DFT results

OH-terminated m-HfO2(001) (7.6 bridging OH nm⁻²), surface Hf atom (bonded to 6 O, and to F of the adsorbate; 1.1 Å below the adsorbate-free surface's top heavy atom) beside reacted hexafluorobutadiene (turned into C4HF6 (with H from the slab, on Hf and O)), coverage 0.95 × 10¹⁴ cm⁻²
functional: HSE06 ΔSCF on r²SCAN+rVV10 geometries
remark: its lab check passed, but had no case like this; other products may be lower; less sure for a transition metal in a compound
core-level Hf 4f7/2 binding-energy shift (relative to the substrate's own line): -0.17 eV

β-Si3N4(0001) surface with 6.0 NH2 and 6.0 NH groups per nm², etch step (*N)2(*NH)SiF + HCl(g) → (*N)(*NH)SiClF + *NH (HCl breaking the Si-N back bond (to *N)), cell area 1.50 nm²
functional: ωB97M-V//r²SCAN+rVV10
remark: not checked against measurements; a proton is already shared or passed in the adsorbed state
adsorption energy before reaction (negative if bound): -1.00 eV